compound  case  theory  remark  log10 of the uptake rate on Mo(110) over that on fluorinated Al2O3 (250 °C)
bare Mo(110) versus amorphous Al2O3 with 7.2 F per nm²  initial uptake of MoF6 with no inhibitor, 10 Pa precursor partial pressure  transition-state theory on optB88-vdW//r²SCAN+rVV10 (no better than guessing on published processes)  r2SCAN+rVV10 missed its lab check on sticking probabilities; first steps on ideal surfaces, not a film's selectivity; one patch of a glass that a learned potential made; the slab has a lower form; this approach missed its lab check on selectivity; uptake on Mo(110) may be too high; uptake on fluorinated Al2O3 is rough  0.0